We ran r²SCAN on the (001) surface of Pt<sub>2</sub>Pd<sub>5</sub>Cr<sub>4</sub>Mg (P4/mmm) and found that its adsorption energy of intact CO<sub>2</sub> (r²SCAN) is -0.83 eV.
When the (11-2) surface of In<sub>2</sub>Tl<sub>2</sub>PtPd<sub>3</sub>Ba<sub>2</sub> (Pm) is calculated with r²SCAN, the adsorption energy of intact CO<sub>2</sub> (r²SCAN) is -1.11 eV.
We ran r²SCAN on the (010) surface of eta-Sn<sub>4</sub>Au (Ccce) and found that its adsorption energy of intact CO<sub>2</sub> (r²SCAN) is -0.06 eV.